Computed values

monoclinic Ga$_4$TiO$_8$ (C2/m), at a pressure of 2 GPa
functional: GLLB-SC
calculated energy gap: 4.82 eV

triclinic C$_7$H$_6$N$_4$Se (P$\bar{1}$)
functional: HSE06+D3(BJ)
calculated energy gap: 2.51 eV

tetragonal CaAg$_2$Se$_4$ (I4$_1$/a), at a pressure of 1 GPa
functional: MS2
calculated energy gap: 0.00 eV

tetragonal LiCdPS$_4$ (I$\bar{4}$)
functional: DD-RSH-CAM
calculated energy gap: 4.84 eV

tetragonal Y$_4$Rh$_3$Pt (P4/mmm)
functional: DFT (LDA)
calculated energy gap: 0.00 eV

rhombohedral GaAl$_2$B$_2$As$_5$ (R3m)
functional: evGW0@r2SCAN
calculated energy gap: 1.14 eV

cubic germanium ditelluride (GeTe$_2$) (Pa$\bar{3}$), using the PbTe$_2$ cell parameters
functional: DFT-HSE06
calculated energy gap: 0.74 eV
expt.: GeTe2 (phase not stated): optical gap = 0.82 eV (film, annealed at 100 °C, partly crystallised, Tauc plot)

tetragonal Be$_2$STe (I$\bar{4}$2d)
functional: DFT (LDA)
calculated energy gap: 2.12 eV

orthorhombic V$_2$CoIn (Immm)
functional: MS-PBEl
calculated energy gap: 0.00 eV

C5H8O3S2 (P21/c), at 2 GPa
functional: rVV10
calculated energy gap: 2.68 eV

monoclinic La$_4$SnPbO$_{10}$ (P2/m)
functional: DFT-HSE06
calculated energy gap: 2.80 eV

CaNi3CuB (P6/mmm)
functional: r2SCAN+SOC
calculated energy gap: 0.00 eV